Simulation summary

We ran our DFT code (r²SCAN) on a 4H-SiC crystal grown at 2200 °C (anion share 1) with Ga incorporated at 10^16.5 cm⁻³ (remark: in holes, at the solubility limit) and found that its log10 of the doping limit per cubic centimeter is 19.38. We ran our DFT code (r²SCAN) on SnS grown at 450 °C with anion share 1, incorporating 50% SnSe and 10^17 sodium atoms per cm³ (remark: in holes, at the solubility limit) and found that its log10 of the doping limit per cubic centimeter is 20.35. When MoTe2 with 10% MoSe2, doped with 10^20.2 cm⁻³ Nb, grown at 675 °C with anion share 0.6 and 10^−0.5 bar of hydrogen, annealed at 650 °C is calculated with VASP (PBEsol with hybrid band edges) (remark: in holes, at the solubility limit), the log10 of the doping limit per cubic centimeter is 21.15. We ran VASP (PBEsol with hybrid band edges) on BP incorporating 40% BAs and 10^16.8 germanium atoms per cm³, grown at 900 °C with anion share 0 under a hydrogen pressure of 10^−3 bar and subsequently heat-treated at 575 °C (remark: in holes, at the solubility limit) and found that its log10 of the doping limit per cubic centimeter is 17.41. We ran HSE (33% exact exchange) defect energies in mass action on AlSb incorporating 28% GaSb and 10^19.35 zinc atoms per cm³, grown at 700 °C with anion share 0.4 under a hydrogen pressure of 10^−1 bar and subsequently heat-treated at 450 °C (remark: in holes, at the solubility limit) and found that its log10 of the doping limit per cubic centimeter is 19.96. When a crystal of SnSe grown at anion share 1 and a temperature of 500 °C, with sodium doping of 10^19.36 per cm³ is calculated with VASP (PBEsol with hybrid band edges) (remark: in holes, at the solubility limit), the log10 of the doping limit per cubic centimeter is 20.05. When MoS₂ incorporating 25% WS₂ and 10^20.6 tantalum atoms per cm³, grown at 800 °C with anion share 0 under a hydrogen pressure of 10^−4 bar and subsequently heat-treated at 675 °C is calculated with our DFT code (r²SCAN) (remark: hydrogen from H2 or its compound with the anion, whichever gives it the lower chemical potential; in holes, at the solubility limit), the log10 of the doping limit per cubic centimeter is 20.66. We ran our DFT code (r²SCAN) on boron-doped 4H-SiC with a doping concentration of 10^18.5 cm⁻³, grown at 1500 °C, an anion share of 1 and a hydrogen pressure of 10^0 bar (remark: hydrogen from H2 or its compound with the anion, whichever gives it the lower chemical potential; in holes, at the solubility limit) and found that its log10 of the doping limit per cubic centimeter is 18.01. When a crystal of SnO grown at anion share 1 and a temperature of 400 °C, with thallium doping of 10^17.5 per cm³ is calculated with HSE (33% exact exchange) defect energies in mass action (remark: in holes, at the solubility limit), the log10 of the doping limit per cubic centimeter is 18.31. When Ga-doped Ge (10^20.11 cm⁻³) grown at 600 °C is calculated with HSE (25% exact exchange in Si, 33% in Ge) defect energies in mass action (remark: in holes, at the solubility limit), the log10 of the doping limit per cubic centimeter is 20.46. We ran VASP (PBEsol with hybrid band edges) on 3C-SiC, doped with 10^17.5 cm⁻³ Al, grown at 1800 °C with anion share 0.5 and 10^−1 bar of hydrogen, annealed at 1200 °C (remark: hydrogen from H2 or its compound with the anion, whichever gives it the lower chemical potential; in holes, at the solubility limit) and found that its log10 of the doping limit per cubic centimeter is 19.62. We ran HSE (33% exact exchange) defect energies in mass action on a crystal of SnO grown at anion share 1 and a temperature of 400 °C, with lithium doping of 10^17.5 per cm³ (remark: in holes, at the solubility limit) and found that its log10 of the doping limit per cubic centimeter is 18.74. When a crystal of GaAs grown at anion share 0.45 and a temperature of 850 °C, with zinc doping of 10^16 per cm³ is calculated with our DFT code (r²SCAN) (remark: in holes, at the solubility limit), the log10 of the doping limit per cubic centimeter is 20.60. We ran our DFT code (r²SCAN) on In-doped Si (10^18 cm⁻³) grown at 900 °C (remark: in holes, at the solubility limit) and found that its log10 of the doping limit per cubic centimeter is 17.09. We ran HSE (25% exact exchange, 33% in cubic BN) defect energies in mass action on diamond (C) doped with boron to 10^19.3 cm⁻³ at a growth temperature of 1700 °C (remark: in holes, at the solubility limit) and found that its log10 of the doping limit per cubic centimeter is 18.43. When Ge with 50% Si, doped with 10^19.5 cm⁻³ Ga, grown at 475 °C is calculated with VASP (PBEsol) (remark: in holes, at the solubility limit), the log10 of the doping limit per cubic centimeter is 20.08.